formula; case; functional; remark; total net spin on beryllium atoms [electrons]; total net spin on gallium atoms [electrons]; total net spin on nitrogen atoms [electrons]; total net spin on phosphorus atoms [electrons]
hexagonal gallium nitride; complex formed by a phosphorus-on-nitrogen substitution and a beryllium interstitial defect (P(N)–Be(i)), +1 charge state, S = 1/2, symmetry close to Cs; HSE; this charge is never the stable one; 0.35; 0.26; 0.35; 0.04